First-principles data

We ran PBEsol on CuAuInAlTe4 (I-4) (+1.6% biaxial strain in the (110) plane) and found that its cell volume per atom is 30.1 Å^3/atom.
We ran LDA on ordered Sr2AlGeAs0.5P0.5 (Pm) (remark: doubtful) and found that its optical constant k at λ = 589 nm is 2.319.
We ran PBEsol+DMFT on CrPt4PdP (P4/mmm) and found that its largest local d moment surviving at long times in the paramagnet is 3.882 μ_B and its max. d-shell μ_inst is 4.049 μ_B.
We ran PBEsol+DMFT on ordered W0.5Mo0.5P0.5As1.5 (Cm) and found that its largest local d moment surviving at long times in the paramagnet is 0.042 μ_B, its max. d-shell μ_inst is 1.737 μ_B and its mass enhancement factor is 1.046.
We ran SCAN on Sc4AsTeSeS (Imma) (Imma ordered phase, 100% dissimilar pairs) (remark: doubtful: it includes the strain energy of another functional's geometry) and found that its E_form is -1.69 eV per atom.
We ran PET-OMat-S (machine-learned potential) on Sn7Ge4Si (P3m1) and found that its lowest ω_opt(Γ) (< 0 if imaginary) is 23.19 cm⁻¹.
When MgCdZnSe2S (P1) (P1 order with 50% unlike pairs) is calculated with PBE0-1/3 (remark: doubtful: it includes the strain energy of another functional's geometry), the relative energy E_rel (reference: C2 ordering) is 0.104 meV/atom.
We ran MACE-MPA-0 (machine-learned potential) on Fe4Pt3Ni (Pmmm) and found that its lowest ω_opt(Γ) (< 0 if imaginary) is 84.93 cm⁻¹.